Simulation summary

Calculations on the second transition state in the aqueous cleavage of the Si-O bond of Si(OSiH3)F2-OSiH3 (a cluster model of SiO2) by water (helped by F⁻) (3 further explicit waters, etchant at 1 mol/L, associative path; at this point: H transfer) with ωB97M-V/SMD//B3LYP-D4 yield a Si–O(leaving group) Wiberg bond index of 0.68, an intrinsic atomic orbital (IAO) charge on the Si center of 1.95 e and a partial charge on the leaving oxygen from intrinsic atomic orbital analysis of -1.03 e.